{"formula": "AcPt2Si2(100) slab", "sg": "C2/m", "xc": "r²SCAN", "γ_surf [J m-2]": 1.2}
{"formula": "HoNi2P2", "sg": "I4/mmm", "xc": "r²SCAN", "ΔEf [eV per atom]": -1.1}
{"formula": "UFe2As2", "sg": "I4/mmm", "xc": "r²SCAN", "maximum magnetic moment on an individual atom [μ_B]": 2.81, "magnetisation μ0M [T]": 1.09, "unsigned degree of spin polarisation at EF [%]": 21, "min(E_non-FM) − EFM [meV per magnetic atom]": 15}
{"formula": "InP containing 3×10¹⁶ cadmium atoms/cm³ at a strain of −0.25%", "xc": "VASP (r2SCAN)", "remark": "the next with an even envelope", "energy separation to the next level [meV]": 9.34}
{"formula": "LaNiGaGe2(112) slab", "sg": "I4mm", "xc": "RPBE", "RPBE ΔE_ads(*H) [eV]": -0.02}
{"formula": "SiO2 with the CAN topology at 300 K and 2.5 bar", "xc": "PBE-D3(BJ)", "energy ΔE above the quartz-type phase [kJ/mol per T]": 10.4}
{"formula": "Lu2S3", "sg": "Pnma", "xc": "HSE", "computed direct gap Eg^dir [eV]": 1.48}
{"formula": "TmAuO2", "sg": "P6_3/mmc", "xc": "r²SCAN", "ΔEf [eV per atom]": -2.5}
{"formula": "crystal of germanium grown at 800 °C with gallium impurities at a density of 10^20 cm⁻³", "xc": "Our DFT code (r2SCAN)", "remark": "an upper limit", "log10 of the compensating charge concentration in cm⁻³": 12}
{"formula": "NaNi2P2", "sg": "I4/mmm", "xc": "GGA-PBE", "density ρ [g/cm^3]": 4.81, "cohesive energy Ec [eV per atom]": 4.04, "density of states at the Fermi level [per eV per atom]": 0.56}
{"formula": "Te defect in 2e14 cm⁻³ doped Si of thickness 1.9 µm", "xc": "drift-diffusion with capture rates from HSE06-corrected PBE levels and PBE couplings", "common logarithm of the dark current [A/cm²]": -18.7}
{"formula": "YCuPb", "sg": "F-43m", "xc": "r²SCAN", "ΔEf [eV per atom]": -0.5}